Task: estimate the r²SCAN+rVV10 result for Hg3VS2F6 (C2/m).
Answer: E_form -1.86 eV per atom

Task: estimate the r2SCAN result for Ba2AgIrO6 (I4/m).
Answer: E_form -1.67 eV per atom

Task: estimate the r2SCAN result for NSb₂Ti₄ (I4/mmm).
Answer: E_form -0.91 eV per atom

Task: estimate the r2SCAN result for AlSiY (P6̄2m).
Answer: E_form -0.59 eV per atom